First-principles data

H2(a) + F(a) → HF(a) + H(a) on Ir(111)
functional: rev-vdW-DF2
remark: this method missed its lab check; a stray imaginary mode, so a lower structure may lie near; no saddle was found on the path
activation energy along the proposed path, from separately adsorbed reactants: 0.00 eV

the reaction RhCl3* + Al* → RhCl2* + AlCl* on Rh(111)
functional: RPBE//rev-vdW-DF2
remark: no saddle, as the path falls straight to the products; the top lies below the separated reactants or products
activation energy along the proposed path, from separately adsorbed reactants: -0.29 eV

Langmuir–Hinshelwood step MoO2Br2* + H* → MoO2Br* + HBr* on the (110) surface of Mo precovered with 5.3 H per nm², simulation cell of 1.12 nm² in the surface plane
functional: r2SCAN+rVV10//rev-vdW-DF2
remark: the same calculation in rev-vdW-DF2 missed its lab check on clean surfaces' barriers; it may split as it lands; no saddle, and the path may rise further
activation energy along the proposed path, from separately adsorbed reactants: 2.65 eV

RuCl2(CO)3 + AlH3 → RuCl(CO)3 + AlH3Cl reaction with all species adsorbed on Al-terminated RuAl(100)
functional: r2SCAN+rVV10//rev-vdW-DF2
remark: the same calculation in rev-vdW-DF2 missed its lab check; no saddle, as the path falls straight to the products
activation energy along the proposed path, from separately adsorbed reactants: 0.29 eV

reaction of adsorbed RuOF4 with adsorbed Si(CH3)3 to form adsorbed RuOF3 and SiF(CH3)3 on Ru(0001)
functional: RPBE//rev-vdW-DF2
remark: no saddle, as the path falls straight to the products; further bonds break past the saddle
activation energy along the proposed path, from separately adsorbed reactants: 0.45 eV

NH2 + O → NH + OH reaction with all species adsorbed on Ni/Si-terminated NiSi(111)
functional: rev-vdW-DF2
remark: this method missed its lab check; no saddle was found on the path
activation energy along the proposed path, from separately adsorbed reactants: 0.61 eV

the reaction ScCp2Cl* + H* → ScCp2* + HCl* on Al/Sc-terminated Al3Sc(111)
functional: r2SCAN+rVV10//rev-vdW-DF2
remark: the same calculation in rev-vdW-DF2 missed its lab check; probably too high; no saddle, and the path may rise further
activation energy along the proposed path, from separately adsorbed reactants: 2.11 eV

MoNI3* + H* → MoNI2* + HI* on the Mo/N-terminated β-Mo2N(001) surface
functional: optB88-vdW//rev-vdW-DF2
remark: the same calculation in rev-vdW-DF2 missed its lab check; the program warned about an electronic state; the barrier may be far too high, as the path may not begin at the reactant's lowest pose; no saddle, and the path may rise further
activation energy along the proposed path, from separately adsorbed reactants: 2.99 eV

reaction TiCl* + H* → Ti* + HCl* on Si/Ti-terminated C54-TiSi2(131) (axes a < b < c)
functional: RPBE//rev-vdW-DF2
remark: freeing the products takes more than this barrier; no saddle, and the path may rise further; a reactant or product has no intact minimum
activation energy along the proposed path, from separately adsorbed reactants: 2.01 eV

the reaction CoH* + H* → Co* + H2* on Co/Si-terminated CoSi(100)
functional: rev-vdW-DF2
remark: this method missed its lab check; no saddle was found on the path
activation energy along the proposed path, from separately adsorbed reactants: 0.35 eV

HI(a) + O(a) → OH(a) + I(a) on Cu(111)
functional: rev-vdW-DF2
remark: this method missed its lab check; probably too high; no saddle, as the path falls straight to the products; the top lies below the separated reactants or products
activation energy along the proposed path, from separately adsorbed reactants: -0.15 eV

the reaction TiHCpCl2* + H* → TiCpCl2* + H2* on Al-terminated Al3Ti(110)
functional: optB88-vdW//rev-vdW-DF2
remark: the same calculation in rev-vdW-DF2 missed its lab check; no saddle, and the path may rise further
activation energy along the proposed path, from separately adsorbed reactants: 0.83 eV

surface reaction CoCl* + H* = Co* + HCl* on the (0001) facet of Co
functional: rev-vdW-DF2
remark: this method missed its lab check; probably too high; no saddle, and the path may rise further
activation energy along the proposed path, from separately adsorbed reactants: 1.92 eV

the reaction HCl* + O* → OH* + Cl* on Si-terminated Mo3Si(110)
functional: rev-vdW-DF2
remark: this method missed its lab check; no saddle was found on the path; the top lies below the separated reactants or products
activation energy along the proposed path, from separately adsorbed reactants: -0.09 eV

elementary step AlH(CH3)2* + CuCl* → AlH(CH3)2Cl* + Cu* on Al-terminated θ-CuAl2(001)
functional: RPBE//rev-vdW-DF2
remark: no saddle, as the path falls straight to the products
activation energy along the proposed path, from separately adsorbed reactants: 0.55 eV

NH3 + Br → NH2 + HBr reaction with all species adsorbed on N/Ti-terminated TiN(100)
functional: r2SCAN+rVV10//rev-vdW-DF2
remark: the same calculation in rev-vdW-DF2 missed its lab check; freeing the products takes more than this barrier; a lower minimum lies just before the saddle; no saddle was found on the path; a reactant or product has no intact minimum
activation energy along the proposed path, from separately adsorbed reactants: 2.22 eV